DFT results

We ran r2SCAN+rVV10 shifted to the HSE06 gap on monoclinic Cu₂CdGeTe₂Se₂ in C2 and found that its RI (long-wavelength limit) is 3.33, its electronic part of the relative permittivity (εel) is 11.1, its index of refraction at 589 nm is 3.36, its zero-frequency electronic birefringence Δn(0) is 0.228, its Δn at 589 nm is 0.581 and its direct absorption onset at α = 1 μm⁻¹ is 0.85 eV.